Computed values

We ran r2SCAN meta-GGA on Suzuki-type Li6MgBr8 (space group Fm-3m) and found that its volume is 22.1 Å³ per atom.
We ran r2SCAN+rVV10 on BiIn$_{2}$Te (space group R$\bar{3}$m) and found that its volume is 29.9 Å³ per atom.
We ran r2SCAN+rVV10 on In$_{3}$PTe$_{2}$Se (space group Pmn2$_{1}$) and found that its volume is 31.1 Å³ per atom.
We ran r2SCAN+rVV10 on Ag$_{2}$Cs$_{2}$F$_{5}$ (space group P4/mmm) and found that its volume is 19.1 Å³ per atom.
We ran rev-vdW-DF2 on Ga$_{2}$Mg$_{2}$Se$_{5}$ (space group P$\bar{3}$m1) and found that its volume is 23.7 Å³ per atom.
When NbBa$_{5}$N$_{5}$ (space group Pbcm) is calculated with r2SCAN meta-GGA, the volume is 22.2 Å³ per atom.
We ran r2SCAN meta-GGA on wurtz-stannite CdAg$_{2}$GeS$_{4}$ and found that its volume is 23.0 Å³ per atom.
When Sn$_{3}$Se$_{4}$ (space group Pbam) is calculated with r2SCAN meta-GGA, the volume is 30.1 Å³ per atom.